Computed values

intermetallic Al3Ti (space group I4/mmm), random distribution of Cl on the Al sublattice, 6.2 point defects per 100 sites of the D0₂₂ lattice, corresponding to 8% of the aluminum sites / DFT (PBEsol) / shortest distance from Cl to the nearest Cl: 2.81 Å / shortest distance from Cl to the nearest Ti: 2.38 Å / shortest distance from Cl to the nearest Al: 2.53 Å / shortest distance from Ti to the nearest Ti: 3.24 Å / shortest distance from Ti to the nearest Al: 2.61 Å / shortest distance from Al to the nearest Al: 2.58 Å
NiAl (space group Pm-3m), randomly placed Cl atoms on Ni sites, 11.8 per 100 lattice sites, or 24% of the Ni sites / DFT (PBEsol) (remark: the lattice partly rebuilt itself on relaxing; a cell changed shape, which a film might not allow) / shortest distance from Cl to the nearest Cl: 2.71 Å / shortest distance from Cl to the nearest Ni: 2.15 Å / shortest distance from Cl to the nearest Al: 2.16 Å / shortest distance from Ni to the nearest Ni: 2.33 Å / shortest distance from Ni to the nearest Al: 2.23 Å / shortest distance from Al to the nearest Al: 2.52 Å